Simulation summary

Q: What does LDA give for sodium indate (space group R3̄m)?
A: The direction-averaged hole mass m_h (harmonic mean) is 1.308 m0.

Q: What does SCAN give for trimagnesium diphosphide (space group P3̄m1)?
A: The direction-averaged hole mass m_h (harmonic mean) is 0.341 m0.